FeCo (Pmma) | PET-OMat-S (machine-learned potential) (remark: not the ground state) | enthalpy of formation 0.06 eV atom⁻¹
zinc blende ZnSe, relaxed from R3m | RPA@r2SCAN | enthalpy of formation -0.90 eV atom⁻¹; vs expt.: formation enthalpy -38 kcal/mol, or -0.824 eV/atom (298 K)
CoAg2Sr2O2Se2 (I4/mmm) | PBEsol | enthalpy of formation -1.30 eV atom⁻¹
PtPdRb2O4 (P1) | PBEsol (remark: doubtful: it relaxed to a cell whose proportions differ from the given one's by over 8%) | enthalpy of formation -0.96 eV atom⁻¹